compound  space group  theory  rigidity modulus [GPa]  Young's modulus of elasticity [GPa]
Ti2VIr3Ga3  No. 194  PBE  34.3  97
Sc2Ti3B4N3  No. 164  PBE  208  483
Os4Pt5Pb  No. 65  PBE  74  200
BaCaAu2Ge2  No. 164  r²SCAN  29  75
Nb9Ru4Os3  No. 221  PBE  48  135
Ba3In2P4  No. 15  r²SCAN  23  59
VOClF  Cc  r2SCAN+U  31  73
Cu2FeCrO4  No. 166  r2SCAN+U  59  157